With r2SCAN, we obtain for B diffusing along the Σ11 (113)[1-10] STGB of fcc Cu (remark: this method missed its lab check) a segregation energy from its most stable site in bulk Cu (negative if bound) of -1.19 eV.
With r2SCAN, we obtain for P diffusion along the coincidence interface of Cu(111) with β-Si3N4(0001) (commensurate 9:1 interface supercell, rotated 0°, Si3N4 strained -0.3%/-0.3%) (remark: this method missed its lab check; an idealized interface) a segregation energy from its most stable site in bulk Cu (negative if bound) of -0.53 eV.